PBE+D3(BJ) predicts that manganese disulfide (MnS2) (P-1) (remark: doubtful: the gap is so narrow that the bands may be inverted) has a directional harmonic mean hole mass ⟨1/m_h*⟩⁻¹ of 1.083 m_0.
TPSS predicts that CaCu2O2 (I41/amd) has a directional harmonic mean hole mass ⟨1/m_h*⟩⁻¹ of 0.569 m_0.
r2SCAN meta-GGA predicts that Ga3Al2InN6 (P31m) has a directional harmonic mean hole mass ⟨1/m_h*⟩⁻¹ of 0.529 m_0, a VRH shear modulus G of 107.8 GPa, a modulus of elasticity (Hill average) of 272.1 GPa, a highest zone-center phonon frequency of the computed cell of 748.6 cm-1, a ν_VRH of 0.263 and a H_V (empirical estimate) of 16.27 GPa.
WC predicts that ordered AlTa0.5Nb0.5O4 (Cm) (remark: doubtful) has a directional harmonic mean hole mass ⟨1/m_h*⟩⁻¹ of 1.301 m_0.
DFT (PBEsol) predicts that SnTiO4 (P312) (remark: doubtful) has a directional harmonic mean hole mass ⟨1/m_h*⟩⁻¹ of 4.099 m_0.
PBE+D3 gives In2GaPAs2 (Imm2) (remark: doubtful: the gap is so narrow that the bands may be inverted) a directional harmonic mean hole mass ⟨1/m_h*⟩⁻¹ of 0.047 m_0.
PW91 gives an atomically thin sheet of boron arsenide (BAs) (P3m1) (layer number N = 1) (remark: doubtful) a directional harmonic mean hole mass ⟨1/m_h*⟩⁻¹ of 0.154 m_0.
DFT-LDA gives MgCdZnO3 (Cm) a directional harmonic mean hole mass ⟨1/m_h*⟩⁻¹ of 0.581 m_0.
DFT (PBE) predicts that ordered Ge1.5Sn0.5SiN4 (R-3m) has a directional harmonic mean hole mass ⟨1/m_h*⟩⁻¹ of 0.689 m_0, a VRH shear modulus G of 167.9 GPa, a modulus of elasticity (Hill average) of 403.6 GPa, an elastic tensor component C11 of 478.1 GPa, an elastic tensor component C12 of 120.5 GPa and an elastic tensor component C13 of 85.22 GPa.
DFT-LDA gives ordered ThSi0.5Ge0.5O4 (I-4m2) (remark: doubtful) a directional harmonic mean hole mass ⟨1/m_h*⟩⁻¹ of 1.423 m_0.
DFT-LDA predicts that MoSeTe (R3m) has a directional harmonic mean hole mass ⟨1/m_h*⟩⁻¹ of 0.946 m_0.
rVV10 gives a sheet of Ga4Se3S (Cm) (1 layer) (remark: doubtful) a directional harmonic mean hole mass ⟨1/m_h*⟩⁻¹ of 2.684 m_0.
DFT (PBE) gives InAl4GaN6 (Cm) (remark: doubtful) a directional harmonic mean hole mass ⟨1/m_h*⟩⁻¹ of 1.329 m_0.
optB86b-vdW predicts that an atomically thin sheet of 2H-tin disulfide (3-layer) has a directional harmonic mean hole mass ⟨1/m_h*⟩⁻¹ of 1.884 m_0.
DFT-LDA gives YScAl2O6 (R3) (remark: doubtful) a directional harmonic mean hole mass ⟨1/m_h*⟩⁻¹ of 1.802 m_0.
DFT (PBEsol) predicts that ordered Sn0.5Si0.25Ge0.25O2 (P1) (remark: doubtful) has a directional harmonic mean hole mass ⟨1/m_h*⟩⁻¹ of 4.375 m_0.
GLLB-SC gives a sheet of BiBr3 (C2/m) (1 layer) a directional harmonic mean hole mass ⟨1/m_h*⟩⁻¹ of 2.854 m_0.
DFT (PBEsol) predicts that ordered Mg1.5Zn0.5SO (Cmmm) (remark: doubtful) has a directional harmonic mean hole mass ⟨1/m_h*⟩⁻¹ of 1.178 m_0.
vdW-DF-cx predicts that Al2ClF5 (I4/mmm) (remark: doubtful) has a directional harmonic mean hole mass ⟨1/m_h*⟩⁻¹ of 1.716 m_0.
DFT (PBEsol) gives Sr2HfZrN4 (C2/m) (remark: doubtful: the gap is so narrow that the bands may be inverted) a directional harmonic mean hole mass ⟨1/m_h*⟩⁻¹ of 0.396 m_0.
r2SCAN meta-GGA gives Ga2CS (R3m) a directional harmonic mean hole mass ⟨1/m_h*⟩⁻¹ of 0.295 m_0.
DFT (PBEsol) gives ordered ScAuSn0.25Ge0.75 (P-43m) (remark: doubtful: the gap is so narrow that the bands may be inverted) a directional harmonic mean hole mass ⟨1/m_h*⟩⁻¹ of 0.263 m_0.
DFT-LDA predicts that an atomically thin sheet of SnPtS4 (P2/m) (layer number N = 1) has a directional harmonic mean hole mass ⟨1/m_h*⟩⁻¹ of 0.473 m_0.
r2SCAN+rVV10 gives MgSn5O6 (Cm) a directional harmonic mean hole mass ⟨1/m_h*⟩⁻¹ of 0.824 m_0.